Simulation summary

ScTiFe4 (F-43m); AM05 (remark: doubtful); net moment: 0.91 μB per atom
TiAg3 (P6_3/mmc); GGA-PBEsol; net moment: 0.22 μB per atom
TaRhCo4 (F-43m); HSE; net moment: 1.28 μB per atom
Mn2As (P4/nmm), +3% [100] uniaxial strain; r²SCAN; net moment: 2.50 μB per atom
Hf2VSe4Te2 (P3m1); HSE; net moment: 0.14 μB per atom
CoNi2Ga (P4/mmm); r²SCAN; net moment: 0.54 μB per atom
MoNi4 (R-3m); r²SCAN; net moment: 0.49 μB per atom
Na2AuCoO4 (Cm), biaxially strained by +1.5% in the (100) plane; OFR2; net moment: 0.00 μB per atom
Sr6AlFeO2 (Fm-3m), -1.5% uniaxial strain along [111]; optB88-vdW+U; net moment: 0.19 μB per atom
CsNdSe2 (R-3m), on the lattice of CsNdS2; GGA-PBEsol; net moment: 0.75 μB per atom
CoS (P4/nmm); r2SCAN+D3(BJ); net moment: 0.27 μB per atom
hcp Ni, [1-100]–[11-20] shear strain: +3%; r2SCAN+rVV10; net moment: 0.68 μB per atom [expt.: unstrained Ni (fcc, Fm-3m): saturation moment per atom = 0.6 μB]
Co3NiRu4 (Im-3m); DFT-LDA; net moment: 0.48 μB per atom
MnSeTe (P3m1); MS2; net moment: 1.02 μB per atom
NiZrF6 (Fm-3m), biaxially strained by -1.5% in the (001) plane; AM05+U; net moment: 0.25 μB per atom
MgMnC2O6 (R-3), -1.5% biaxial strain in the (10-10) plane, other dimensions held; GGA-PBEsol; net moment: 0.50 μB per atom
SrCoCu2O4 (P4/mmm); GGA-PBEsol; net moment: 0.21 μB per atom
Fe9AlZn2 (P-3m1); r2SCAN+rVV10; net moment: 1.89 μB per atom
Ca5VO6 (C2/m), +2% uniaxial strain along [010], other dimensions held; HSE (remark: not the ground state); net moment: 0.25 μB per atom
Fe5Ni (P4/mmm), +3% uniaxial strain along [001]; LDA+SOC (remark: not the ground state); net moment: 2.07 μB per atom
Co2FeSi (Fm-3m); GGA-PBEsol; net moment: 1.32 μB per atom [expt.: saturation moment per atom = 1.477 μB (L2_1, 10.2 K)]
corundum-type V2O3 (R-3c), +1.6% uniaxial strain along [0001]; HSE; net moment: 0.80 μB per atom
MnCuZn6 (P4/mmm); GGA-PBEsol (remark: doubtful: it relaxed to a cell whose proportions differ from the given one's by over 8%); net moment: 0.36 μB per atom
YMn2Ga2C (P4/mmm), -1% uniaxial strain along [100]; OFR2; net moment: 0.82 μB per atom